| Compound | Space group | System | lab value | Theory | Remark | Result |
|---|---|---|---|---|---|---|
| Ta2WMo2 | I4mm | - | - | PBEsol | - | electronic DOS in a window of about ±0.2 eV centered on the Fermi energy 0.504 states/eV per atom; GH 108.9 GPa; Hill Young's modulus EH 286.9 GPa; c11 453.9 GPa; c12 160.5 GPa; c13 170.3 GPa |
| InAlSe3 | C2/m | pressure: 3 GPa | - | HSE06+D3(BJ) | - | average volume per atom 23 A^3/atom |
| barium thiosilicate | Ama2 | - | - | LDA | doubtful: it includes the strain energy of another functional's geometry | formation energy -1.7 eV per atom |
| SrSb3 | C2/m | - | - | LDA | doubtful: it includes the strain energy of another functional's geometry | formation energy -0.4 eV per atom |
| Ta5Pb | Cmmm | - | - | OFR2 | - | average volume per atom 19 A^3/atom |
| ordered In2Si0.5Ge1.5O7 | P1 | - | - | DD-r2SCANH | - | calculated bandgap 5.5 eV |
| ordered In2S2.5Te0.5 | C2/m | - | - | r2SCAN | - | average volume per atom 25 A^3/atom |
| Cu4SnBi | F-43m | - | - | HSE06 | - | formation energy 0.1 eV per atom |
| HgZn5S3Se3 | P3m1 | - | - | HSE06 | - | calculated bandgap 1.8 eV |
| NiAlP | F-43m | - | - | r2SCAN | without LO-TO splitting | top zone-centre optical mode 319 1/cm |
| MgTl2Te4 | R-3m | - | - | BEEF-vdW | - | electronic DOS in a window of about ±0.2 eV centered on the Fermi energy 0.242 states/eV per atom |
| Zr2AgAl | Pmm2 | - | - | r2SCAN | - | formation energy -0.2 eV per atom |
| Ti2PdAl3 | R-3m | - | - | PBEsol | without LO-TO splitting | top zone-centre optical mode 525 1/cm |
| Al5N2AsSb2 | R3m | - | - | PBEsol | - | average volume per atom 18 A^3/atom |
| zircon-type yttrium orthovanadate | - | [001], [100] shear strain component = +1.5% | unstrained YVO4 (tetragonal, I41/amd): refractive index 2.1 (single crystal, average index) | HSE06+BSE | - | binding energy of the lowest zero-momentum exciton 1.062 eV; lowest optically allowed excitonic transition energy 4.071 eV; BSE refractive index at 589 nm 2.101 |
| Cs2MgI3Cl | Immm | - | - | PBEsol | - | GH 5.67 GPa; Hill Young's modulus EH 15.17 GPa; ν_VRH 0.338; longitudinal sound speed in the polycrystalline material 2.356 km s⁻¹; polycrystalline shear wave velocity 1.165 km s⁻¹ |